{"formula": "m-HfO₂", "case": "tantalum–nitrogen defect pair (Ta(Hf)–Nᵢ), charge +1, spin 1/2, about C1 symmetry, nucleus: O with 3 Hf at 2.05 to 2.08 Å, 3.16 Å from the atom with the most spin", "xc": "DD-PBE0 on HSE06 geometries", "remark": "this charge is never the stable one", "isotropic ¹⁷O hyperfine coupling a [MHz]": -10.5, "axial ¹⁷O hyperfine coupling b (A∥ = a + 2b) [MHz]": -6.34, "quadrupole coupling eQVzz/h of ¹⁷O [MHz]": -1.18, "net spin on the atom (in its Voronoi cell) [electrons]": 0.035}
{"formula": "Rh(EtCp)(CO)2 adsorbed on Rh(111) precovered with 1.3 (EtCp) per nm²", "case": "1.57 nm² cell", "xc": "rev-vdW-DF2", "remark": "this method missed its lab check on clean surfaces", "adsorption energy (negative if bound) [eV]": -3.44}